rev-vdW-DF2 gives the bond-breaking step CH3OH* → CH3O* + H* on bromine-precovered molybdenum (110), 6.2 Br nm⁻² (surface cell area 1.12 nm²) (remark: not checked against measurements) an energy of reaction with all species adsorbed separately of -1.34 eV.
r2SCAN+rVV10//rev-vdW-DF2 gives the H-transfer step from adsorbed CH3CH(CH3)C(CH3)CH3 to the Ru(0001) surface, CH3CH(CH3)C(CH3)CH3* → CH3C(CH3)C(CH3)CH3* + H* (remark: not checked against measurements) an energy of reaction with all species adsorbed separately of -0.60 eV.